Simulation summary

* K2CdSnS4 (001) in I-42m, 16.8 Å thick film: r2SCAN+D3(BJ) electron affinity 5.6 eV